DFT results

At the DFT-r2SCAN level, TiTe (space group No. 62) shows a shear modulus of elasticity of 45.9 GPa, a tensile modulus of 106 GPa, a Poisson ratio (ν) of 0.16, a D_calc of 6.48 g cm⁻³, an incompressibility K of 49.9 GPa and an elastic anisotropy (universal index) of 0.86.